Crystal & Space group & Case & Theory & Remark & Result & observed \\
\hline
BeSSe$_4$Zn$_4$ & R3m, no. 160 & - & MACE-MPA-0 (machine-learned potential) & without LO-TO splitting & highest zone-center phonon 519 cm⁻¹ & - \\
magnesium zinc selenide (Mg$_3$ZnSe$_4$) & Cmmm, no. 65 & - & HSE06 & - & lattice constant a 7.666 Å; lattice constant b 10.87 Å; lattice constant c 3.834 Å; density 4.719 g/cm³; mean distance to the nearest neighbour 2.698 Å & - \\
Mg$_2$ZrIn intermetallic & P4/mmm, no. 123 & - & LDA & - & volume 20.2 Å³ per atom & - \\
SrAg2GeS2Se2 & C2 & - & r2SCAN+rVV10 & - & electron effective mass 0.23 electron masses & - \\
Cd$_3$SeTe$_5$Zn$_3$ & P3m1, no. 156 & - & HSE06 & - & theoretical band gap 1.16 eV & - \\
titanium zinc gallium germanide (Ti$_3$ZnGa$_3$Ge$_2$) & P$\bar{6}$2m, no. 189 & - & PBEsol & - & formation energy -0.32 eV per atom & - \\
lead germanide (PbGe) & Cm, no. 8 & constrained to the SnGe lattice & HSE03 & - & theoretical band gap 0.00 eV & - \\
GaCu3 & Pm-3m & - & r2SCAN & - & formation energy -0.10 eV per atom & - \\
barium aluminum tantalate & Fm$\bar{3}$m, no. 225 & - & PET-OMat-S (machine-learned potential) & - & shear modulus (Hill average) 89.63 GPa; Young's modulus (Hill average) 227.1 GPa; elastic constant C11 236.2 GPa; elastic constant C12 125.2 GPa; elastic constant C44 123.6 GPa; Poisson's ratio (Hill average) 0.267 & - \\
BaBr$_6$KRbSr & R3, no. 146 & - & DD-r2SCANH & - & theoretical band gap 7.61 eV & - \\
BrO$_6$PtRb & P312, no. 149 & - & PBEsol & - & formation energy -0.46 eV per atom & - \\
10H-zinc sulfide & P6$_3$mc, no. 186 & (11$\bar{2}$0) in-plane biaxial strain of +0.75% & PBEsol & - & lowest optical phonon at the zone centre (negative if imaginary) 27.18 cm⁻¹; mean electronic relative permittivity 6.088; long-wavelength refractive index (mean over directions) 2.467 & unstrained ZnS (phase not stated): electronic permittivity = 5.1 (from n squared); unstrained ZnS (zincblende, F-43m): refractive index = 2.4 (300 K) \\